Simulation summary

compound	space group	system	method	result
SrMgNi2Si2	P-3m1	-	r2SCAN	unit-cell parameter a 4.105 Å; length of lattice vector c 7.177 Å; ρ 4.525 g/cm3; ⟨d_NN⟩ 2.555 Å; average nearest-neighbor distance around Ni (CN = 7) 2.471 Å
Cd2Zn2Ca2Ba	R-3m	-	r2SCAN	formation energy from the elements -0.2 eV atom⁻¹
KInAs	C2/m	-	PBEsol	formation energy from the elements -0.4 eV atom⁻¹
Pb2SeS	R-3m	1 + 1 superlattice	optB86b-vdW	Hill-averaged shear modulus G_H 30.70 GPa; E_VRH 77.88 GPa; Poisson's ratio ν_H in the Hill approximation 0.269; polycrystalline longitudinal sound velocity 3.507 km/s; aggregate shear-wave velocity V_S 1.973 km/s; Debye temperature from elastic constants 216.1 K